{"compound": "cubic YCu4Hg", "space_group": "F-43m, No. 216", "method": "Meep, on r²SCAN", "WGP extinction ratio at 365 nm [dB]": 24.3, "transmission of the wire grid at 365 nm [%]": 66}